Calculated properties

Ti<sub>2</sub>PtNiSi<sub>4</sub> [Pm] by SCAN (remark: doubtful: it includes the strain energy of another functional's geometry) → enthalpy of formation -0.56 eV per atom
Hf<sub>2</sub>CoCu [P4/mmm] by AM05 (remark: doubtful: it includes the strain energy of another functional's geometry) → enthalpy of formation -0.24 eV per atom
ordered Hg<sub>0.5</sub>Cd<sub>0.5</sub>S [P3m1] by SevenNet-l3i5+D3(BJ) (machine-learned potential) → enthalpy of formation -0.45 eV per atom
AuCuSb [P4/nmm] by PET-OMat-S (machine-learned potential) → enthalpy of formation 0.04 eV per atom
Sn2CGe [R3m] by GGA-PBEsol → enthalpy of formation 0.65 eV per atom
La<sub>2</sub>Ru<sub>3</sub>Fe<sub>3</sub>Si<sub>4</sub> [P2/m] by MACE-MPA-0 (machine-learned potential) → enthalpy of formation -0.55 eV per atom
TaSi<sub>2</sub>Ge<sub>3</sub> [P3m1] by GGA-PBE → enthalpy of formation 0.43 eV per atom
CoNiGe<sub>2</sub> [P2<sub>1</sub>] by revPBE (remark: doubtful: it includes the strain energy of another functional's geometry) → enthalpy of formation -0.12 eV per atom